First-principles data

Crystal, Symmetry, Theory, Remark, Mixing enthalpy with respect to Cmmm MgPt2Ni and Cmmm MgPt2Co [meV atom⁻¹]
Mg3Pt6CoNi2, C2/m, rev-vdW-DF2, doubtful: it includes the strain energy of another functional's geometry, 0.822